DFT results

Q: What does r2SCAN+rVV10 on rescaled rev-vdW-DF2 geometries give for Ag substituting for one Ru atom 2.3 Å beneath the stepped Ru(10-15) surface (remark: the same calculation in rev-vdW-DF2 missed its lab check on pure metals)?
A: The Ag_Ru defect formation energy with chemical potentials from solid Ag and solid Ru is 1.92 eV and the segregation energy relative to the equivalent site 3.9 Å below the surface (negative if this site is favored) is 0.17 eV.

Task: estimate the DD-r2SCAN result for Mo on Si's site in 4H-SiC (P63mc) (on the quasi-cubic site of Si, net spin 1 μB at charge +1 and 2 μB at charge 0).
Answer: mass-weighted structural difference ΔQ = (Σ m_i ΔR_i²)^½ between charge states +1 and 0 0.61 amu^½ Å and ΔR_max between charge states +1 and 0 0.06 Å

Q: What does DFT (PBEsol) give for wurtzite GaN with Y on 16.7% of the cation sites ((0001) film at +2% biaxial strain, one quasi-random Ga40Y8N48 cell) (remark: not checked against measurements)?
A: The lattice parameter a is 3.353 Å and the lattice constant c is 5.165 Å.

Task: estimate the r2SCAN ΔSCF result for Rh at an interstitial site (Rh(i)) in monoclinic HfO2 (charge +3, atom: Hf with 7 O at 2.03 to 2.29 Å and 1 Rh at 2.59 Å, 2.6 Å from the defect) (remark: such values missed their lab check, which had only other elements; the frozen core may make Hf's shifts 10 to 20% too large).
Answer: Hf 4f core-level shift relative to the perfect crystal 0.51 eV, initial-state term of ΔE_B(Hf 4f) (defective minus perfect crystal) 0.60 eV and final-state contribution to the Hf 4f core-level shift relative to the perfect crystal -0.09 eV

Q: What does HSE06 hybrid DFT give for Gd on Si's site in β-Si3N4 (P63/m) (remark: not checked against measurements)?
A: The ZPL energy for electron capture by the 0 charge state is 4.64 eV, the relaxation energy for electron capture in charge state 0 is 1.66 eV, the luminescence band maximum for radiative capture of an electron by the defect with charge 0 is 2.97 eV and the full width at half maximum of the emission band at 300 K for electron capture at charge 0 is 0.87 eV.

Task: estimate the harmonic transition-state theory on RPBE//rev-vdW-DF2 result for CH3NHCH(ads) → CH3NHC(ads) + H(ads) on CoAl(110) with mixed Al/Co termination (remark: the saddle is mainly another motion than the bond's breaking).
Answer: lg(k_fwd/s⁻¹) at 200 °C 11.9, lg(k_fwd/s⁻¹) at 300 °C 12.2, lg(k_fwd/s⁻¹) at 400 °C 12.4 and log₁₀(k_−1/s⁻¹), reverse step, per site with θ = 1 for each reacting adsorbate, T = 300 °C 0.2

Task: estimate the transition-state theory on HSE06-D3(BJ)//r2SCAN+rVV10 result for the reaction C2H2N3* + H2O → triazole + OH* at a full inhibitor layer of 1,2,4-triazole (bound by triazole + OH* → C2H2N3* + H2O; 3.4 per nm²) on non-crystalline SiO2 with 4.1 surface OH groups per square nanometer (1.45 nm² slab cell, gas phase at 10 Pa) (remark: r2SCAN+rVV10 missed its lab check on layers' densities and losses; one patch of a glass that a learned potential made; the slab has a lower form).
Answer: Arrhenius activation energy for reaction from the adsorbed state (250 °C) 0.24 eV, log10 k_fwd (k_fwd in s⁻¹, adsorbed reactant) at 250 °C 10.8, log10 k_r (reverse reaction, k_r in s⁻¹) at 250 °C 5.3, Arrhenius-form activation energy for release of the gaseous product from the surface at 250 °C 0.55 eV, log10(k_des/s⁻¹) of the gaseous product at 250 °C 11.4 and log10 of the reactive sticking probability at 250 °C -1.7

Q: What does rev-vdW-DF2//r2SCAN+rVV10 give for the etch step *MoO + *O → MoO2(g) (the Mo is an adatom, and takes O from the terrace) on Mo(110) with 8.0 O/nm² on the terrace (A = 1.12 nm² per surface cell) (remark: not checked against measurements; the open-shell product is less sure)?
A: The overall activation barrier including product desorption (maximum energy increase from any state to a subsequent one) is 4.89 eV.

Q: What does LAK on r2SCAN geometries give for a Zn atom (neighbours O at 1.88, 1.90 and 2.01 Å; nearest metal Zn at 2.91 Å; 1.97 Å from the defect) at an O vacancy (charge +1; the missing O was bonded to 1 Ga and 2 Zn; nearest metals Ga at 1.8 Å, Zn at 1.9 Å, Zn at 2.0 Å, Zn at 3.2 Å and Ga at 3.2 Å) in gallium zinc oxide (amorphous, 1 Ga per 5 Zn) (remark: a learned potential made the glass; this form is never the stable one in HSE06)?
A: The integrated s spin density within the atom's PAW sphere is 0.009 electrons, the p-electron spin moment of the atom within its PAW sphere is 0.025 electrons and the n_d↑ − n_d↓ in the atom's PAW sphere is 0.015 electrons.

Q: What does ωB97X-D3(BJ) give for gaseous TMDSO⁺ (doublet, cation of: 1,1,3,3-tetramethyldisiloxane)?
A: The length of the shortest C-H bond is 1.097 Å, the max. C-H bond distance is 1.105 Å, the length of the shortest Si-C bond is 1.829 Å, the max. Si-C bond distance is 2.186 Å, the length of the shortest Si-H bond is 1.479 Å and the max. Si-H bond distance is 1.489 Å.

Q: What does HISS give for an O vacancy occupied by a single H atom in amorphous In-Ga-Zn-O (In:Ga:Zn = 5:1:3) (remark: a learned potential made the glass; not checked against measurements; in r2SCAN it would probably ionise first at some sites)?
A: The σ(E_a,min) over sites for a single metal-to-metal H hop, q = +1 is 0.95 eV and the σ of the lowest single-hop energy barrier over sites, metal-bound H → hydroxyl, charge +1 is 0.34 eV.

Q: What does r2SCAN meta-GGA give for an O atom (neighbours Ga at 1.83 Å (which has 4 O), Zn at 1.94 Å (4 O), In at 2.06 Å (4 O); 2.85 Å from the defect) at an O vacancy (charge +1; the missing O was bonded to 1 In, 1 Ga and 1 Zn; nearest metals In at 1.7 Å, Zn at 1.9 Å, Ga at 2.7 Å, Zn at 2.9 Å and Zn at 3.6 Å) in InGaZnO4 (amorphous, low density, 4.75 g/cm³) (remark: not checked against measurements; a learned potential made the glass; this form is never the stable one in HSE06)?
A: The Fermi contact coupling A_iso of ¹⁷O is -45.5 MHz, the ¹⁷O HFC tensor principal value of least magnitude is -37.7 MHz, the intermediate-magnitude ¹⁷O A-tensor principal component is -37.8 MHz and the oxygen-17 principal hyperfine parameter A of largest magnitude is -61.2 MHz.